{"compound": "gas-phase dissociative electron attachment e⁻ + NbEtCl4 → NbCl4 + C2H5⁻", "method": "B2GP-PLYP-D3(BJ)//ωB97X-D3(BJ)", "remark": "not checked against measurements", "0 K thermochemical threshold energy [eV]": 2.01}